Calculated properties

| compound | symmetry | theory | density of electronic states at εF [per eV per atom] |
|---|---|---|---|
| orthorhombic RhIn₃ | Pnma, No. 62 | r2SCAN | 0.39 |
| tetragonal K₈CaSe₆ | I-42m, No. 121 | r2SCAN+rVV10 | 0.28 |
| hexagonal ThAgSn | P6₃/mmc, No. 194 | r2SCAN | 0.54 |
| hexagonal HfZnAl | P6₃/mmc, No. 194 | r2SCAN | 0.32 |
| MgAg6Ge | P4/mmm | r2SCAN | 0.32 |
| monoclinic MnTeS₄ | P2/m, No. 10 | r2SCAN+rVV10 | 0.047 |
| monoclinic La₃In₃Ga | C2/m, No. 12 | r2SCAN | 0.69 |
| Hf3NbAl2 | P-3m1 | r2SCAN | 0.82 |
| rhombohedral Ce₅Th₃N₈ | R-3m, No. 166 | r2SCAN | 0.75 |
| monoclinic Ni₃SiB | C2/m, No. 12 | r2SCAN | 0.28 |
| orthorhombic SrPdAl | Pbcm, No. 57 | r2SCAN | 0.41 |
| Ca2Rh4AuSb3 | P-4m2 | r2SCAN | 0.57 |
| Sc7Ir2Se2 | Imm2 | r2SCAN | 0.51 |
| monoclinic Pd₄Ge₃Si | Pm, No. 6 | r2SCAN | 0.25 |
| hexagonal Ti₃CoAl₃Si₂ | P-62m, No. 189 | r2SCAN | 0.52 |
| Y2RhB6 | Pbam | r2SCAN | 0.36 |
| monoclinic ScCr₂Te₄ | C2/m, No. 12 | r2SCAN+rVV10 | 0.36 |
| tetragonal K₃Ag₂Cl₆ | I4/mmm, No. 139 | r2SCAN+rVV10 | 0.12 |
| orthorhombic AsTe₂ | Pnma, No. 62 | r2SCAN+rVV10 | 0.31 |
| orthorhombic YInGe | Cmcm, No. 63 | r2SCAN | 0.31 |
| monoclinic ThNb₃O₉ | P2₁/m, No. 11 | r2SCAN | 0.10 |
| orthorhombic NiTa₈Se₈ | Pnma, No. 62 | r2SCAN | 0.47 |
| orthorhombic YHfGe₄ | Amm2, No. 38 | r2SCAN | 0.25 |
| rhombohedral Ti₂NiRhSb₂ | R3m, No. 160 | r2SCAN | 0.61 |
| orthorhombic Cu₉Ta₁₆O₄₈ | Fmmm, No. 69 | r2SCAN+U | 0.18 |
| tetragonal NbFePd₁₄ | P4/mmm, No. 123 | r2SCAN | 0.86 |
| orthorhombic MoCr₂B₄ | Immm, No. 71 | r2SCAN | 0.33 |
| AgCdMnCl6 | P-31c | r2SCAN+U | 0.25 |
| orthorhombic MgFe₆Al₆ | Immm, No. 71 | r2SCAN | 0.31 |
| orthorhombic BaNi₂Zn₃ | Cmcm, No. 63 | r2SCAN | 0.52 |
| rhombohedral Y₁₆Mg₃Ni₄Al | R3m, No. 160 | r2SCAN | 1.03 |
| trigonal Ni₂₅Ge₉ | P-3, No. 147 | r2SCAN | 0.63 |